Formula	Symmetry	Functional	Average volume per atom [A^3/atom]
Hf₂ZrN₂	R3m, #160	PET-OMat-S (machine-learned potential)	14.3
Ti₉In₂GaN₃	P3̄m1, #164	SevenNet-0 (machine-learned potential)	14.5
Ir₂Rh₃NiPt	P1̄, #2	HSE06 hybrid DFT	13.5
orthorhombic perovskite CdSnO₃	-	r²SCAN+rVV10	12.0
ordered Zn₀.₃Cd₀.₁Hg₀.₆S₀.₂Te₀.₈	Cm, #8	Stillinger-Weber (force field)	30.0
Au7Cd2Ga2	C2/m	DFT (PBEsol)	18.2
Y₆Rh₄Zn₃Au₃	Amm2, #38	r2SCAN meta-GGA	20.5
ordered ZnTa₀.₅Nb₁.₅N₄	R3̄m, #166	DFT (PBEsol)	11.7
ordered Cd₀.₅Zn₀.₂₅Hg₀.₂₅Se₀.₅Te₀.₅	Cm, #8	Stillinger-Weber (force field)	29.4
ordered MgAs₀.₅P₃.₅	P1, #1	DFT (PBEsol)	19.8
BeZnSeTe	P3m1, #156	MS1	22.8
LaPdAuGe₂	P4/nmm, #129	r2SCAN meta-GGA	20.2